DFT results

[PET-MAD-S 1.6 (machine-learned potential)] RuRh3Al4 [Im-3m, cubic]: cell volume per atom = 13 Å3/atom
[DFT-PBEsol] Ni2AsBi [P-6m2, hexagonal]: cell volume per atom = 16 Å3/atom